First-principles data

DFT (PBEsol) gives BaCu2Ga5 (Immm, #71) a minimum optical phonon frequency ω_min at the Γ point (imaginary modes negative) of 64.61 1/cm.

r²SCAN+rVV10 gives WPt2SSe5 (P3m1, #156) a calculated band gap of 0.00 eV.

PBEsol+DMFT predicts that MnVB6 (Cm, #8) has a largest local d moment surviving at long times in the paramagnet of 0.600 μB, a maximum equal-time d-shell moment of 1.937 μB and a quasiparticle mass enhancement factor m*/mb of 1.656.

DFT (r2SCAN) gives Sn2GeSi5 (Cmm2) an a-axis lattice constant of 8.088 angstrom, a cell length b of 8.110 angstrom, a c of 5.782 angstrom, a density of 3.944 g/cm³ and a mean distance to the closest neighbouring atom of 2.445 angstrom.